Computed values

We ran r2SCAN on BaMg2Si2 [I4/mmm] (remark: doubtful: two programs disagree under PBEsol) and found that its Drude plasma energy ħω_p averaged over directions is 1.950 eV, its Drude plasma frequency for light polarized along c is 1.644 eV and its c-axis resistivity–mean free path product is 81.13 10⁻¹⁶ Ω m².

When tetragonal ZnCaSi2N4 [I-4] is calculated with r2SCAN (remark: doubtful), the direction-averaged hole mass mh (harmonic mean) is 3.006 m₀.

We ran PBEsol on trigonal magnesium zinc oxide (Mg2ZnO3) [P3m1] (pressure: 12 GPa) (remark: without LO-TO splitting) and found that its ω_max(Γ) is 631 cm⁻¹.

We ran r2SCAN on ZrPtSn [F-43m] and found that its ΔEf is -1.16 eV per atom.

When SrTiP2O8 [C2/m] is calculated with r2SCAN (remark: without LO-TO splitting), the ω_max(Γ) is 1197 cm⁻¹.

When triclinic ordered InSe2.5S0.5 [P1] (+2% uniaxial deformation along [001]) is calculated with HSE06+D3(BJ), the V/N is 26.7 Å³ per atom.

We ran PBEsol on orthorhombic silver tin antimonide (AgSnSb) [Ima2] and found that its ρ_calc is 8.291 g/cc, its mean nearest-neighbour distance is 2.952 Å and its average bond length from Sn to its 15 closest atoms is 3.414 Å.

We ran HLE17 on tetragonal cesium rubidium manganese oxide (CsRb2MnO4) [I-4] (remark: doubtful) and found that its direction-averaged hole mass mh (harmonic mean) is 7.352 m₀.

When orthorhombic ordered Mg0.2Cd0.2Zn0.6Te [Imm2] is calculated with PBEsol, the transverse wave speed cT in a polycrystalline solid is 1.840 km/s and the Debye temperature from elastic constants is 197.1 K.

When tetragonal Ge2N2S [I4/mmm] is calculated with HSE06 (remark: doubtful), the calculated smallest direct gap is 0.591 eV.

When monoclinic SbFeO3 [Pm] is calculated with r2SCAN (remark: not the ground state), the total magnetic moment per atom is 1.00 μ_B/atom.

When Ba3SrZn2P2Sb2 [Pm] is calculated with HSE06, the bulk modulus B0 is 31 GPa.

We ran MACE-MPA-0 (machine-learned potential) on cubic Sr-Pd compound Sr2Pd [Fm-3m] (remark: without LO-TO splitting) and found that its ω_max(Γ) is 120 cm⁻¹.

When rhombohedral ordered MoS0.5SeTe0.5 [R3m] is calculated with r2SCAN+D3(BJ)-ATM, the calculated Eg is 0.52 eV.

When ZrTi2SSe5 [Cm] is calculated with r2SCAN+rVV10, the mean bond length between the Ti site and its 6 nearest neighbours is 2.534 Å.

When Mo2SSe3 [P-1] is calculated with rVV10, the V/N is 21.4 Å³ per atom.